First-principles data

amorphous phase of InGaZnO<sub>4</sub> (270 K/ps quench), In atom (neighbours O at 2.06, 2.09, 2.09, 2.18 and 2.51 Å; nearest metal Zn at 3.03 Å; 3.67 Å from the defect) at an O vacancy (charge +1; the missing O was bonded to 1 In and 2 Ga; nearest metals Ga at 1.5 Å, Ga at 1.7 Å, In at 2.4 Å, In at 3.4 Å and In at 3.7 Å) / r²SCAN (remark: not checked against measurements; a learned potential made the glass; this method's Ga and In couplings were 30 to 70% too small in two measured radicals; the isotropic part lacks core polarization; this form is never the stable one in HSE06) / a<sub>iso</sub>(¹¹⁵In): 52.2 MHz / ¹¹⁵In hyperfine coupling tensor principal component (smallest in magnitude): 51.6 MHz / principal hyperfine parameter A<sub>ii</sub> of ¹¹⁵In (second largest in magnitude): 52.0 MHz / largest-magnitude principal value of the ¹¹⁵In hyperfine tensor: 53.1 MHz